HSEsol run on ScInSi₂O₇ in C2 (remark: doubtful: it includes the strain energy of another functional's geometry) finished: energy of mixing from In2Si2O7 and Sc2Si2O7 in the C2/m structure = 3.979 meV/atom
HSEsol run on Sc₃InSi₄O₁₄ in C2 (remark: doubtful: it includes the strain energy of another functional's geometry) finished: energy of mixing from In2Si2O7 and Sc2Si2O7 in the C2/m structure = 2.576 meV/atom